## CsKTlTaSe4 [I222]
B3PW91 results
energy of mixing from K2TlTaSe4 and Cs2TlTaSe4 in the I-42m structure: 1.764 meV/atom